We ran r2SCAN+rVV10 on LiSiB (F4̄3m, #216) and found that its enthalpy of formation is -0.18 eV per atom. We ran r2SCAN+rVV10 on BiPb₂La₄ (I4̄2d, #122) and found that its enthalpy of formation is -0.94 eV per atom. When Ni₂ErB (P6₂22, #180) is calculated with r²SCAN, the enthalpy of formation is -0.56 eV per atom. When Sc3BiO (Pm-3m) is calculated with r2SCAN+rVV10, the enthalpy of formation is -1.48 eV per atom. When ordered Hg₀.₆Cd₀.₄ (Fdd2, #43) is calculated with r2SCAN+rVV10, the enthalpy of formation is 0.01 eV per atom. We ran r²SCAN on Ir₁₆O₄₈Cl (R3, #146) (no spin) and found that its enthalpy of formation is -0.56 eV per atom. When SnCsS₃ (P1̄, #2) is calculated with r2SCAN+rVV10, the enthalpy of formation is -0.88 eV per atom. We ran r²SCAN on C36 Co₂Ta and found that its enthalpy of formation is -0.09 eV per atom. When Zr36RhGe17N18 (P-6m2) is calculated with r²SCAN, the enthalpy of formation is -1.27 eV per atom. When Ba(O2)2 (C2/c) is calculated with r²SCAN, the enthalpy of formation is -1.21 eV per atom. We ran r2SCAN+rVV10 on TiPbO₄ (P4/n, #85) and found that its enthalpy of formation is -2.05 eV per atom. We ran HSE on pyroxene-type GaBiO₃ and found that its enthalpy of formation is -1.54 eV per atom. When SnCu₄Sc (I4̄m2, #119) (no spin) is calculated with r²SCAN, the enthalpy of formation is -0.21 eV per atom. When PtFe₇N₂ (P4/mmm, #123) is calculated with r²SCAN, the enthalpy of formation is -0.14 eV per atom. When Ce₅Si₃ (P6₃/mcm, #193) is calculated with r²SCAN, the enthalpy of formation is -0.61 eV per atom. We ran GGA-PBEsol on Y₄Ge₃ (I4̄3d, #220) and found that its enthalpy of formation is -0.94 eV per atom. When Mo₂PrSi₂C (P4/mmm, #123) is calculated with r²SCAN, the enthalpy of formation is -0.48 eV per atom. When CdHf(BO3)2 (R-3) is calculated with r²SCAN, the enthalpy of formation is -2.74 eV per atom. When Y₃C (Immm, #71) is calculated with r²SCAN, the enthalpy of formation is -0.26 eV per atom. We ran r²SCAN on Pt₃Pd₅ (R3̄m, #166) and found that its enthalpy of formation is -0.04 eV per atom. We ran HSE on Ga2SbP (I-42d) and found that its enthalpy of formation is -0.35 eV per atom. We ran HSE on GaZn₂AgS₄ (I4̄2m, #121) and found that its enthalpy of formation is -0.80 eV per atom. We ran r2SCAN+D4 on GeMo7S16 (Cm) and found that its enthalpy of formation is -0.78 eV per atom. We ran r²SCAN on ScBi₃S₆ (P2₁/m, #11) (no spin) and found that its enthalpy of formation is -0.82 eV per atom. When InCo₅Ca₂₄O₃₆ (P3̄, #147) is calculated with r2SCAN+U, the enthalpy of formation is -2.68 eV per atom. When InZr₂N (R3̄m, #166) is calculated with r²SCAN, the enthalpy of formation is -1.19 eV per atom. When Ni5HfO4(BO3)2 (Pnma) is calculated with r2SCAN+U, the enthalpy of formation is -2.09 eV per atom. We ran r2SCAN+rVV10 on Sc₇PI₁₂ (R3̄, #148) and found that its enthalpy of formation is -1.41 eV per atom. We ran r²SCAN on BeZnGe₂N₄ (Pc, #7) and found that its enthalpy of formation is -0.53 eV per atom. When La₈PbSrSi₆O₂₆ (P3, #143) is calculated with r²SCAN, the enthalpy of formation is -3.45 eV per atom. We ran r2SCAN+rVV10 on Ga₄CaO₇ (C2/c, #15) and found that its enthalpy of formation is -2.34 eV per atom. We ran r²SCAN on HfCrCuSe₄ (Imma, #74) and found that its enthalpy of formation is -1.02 eV per atom.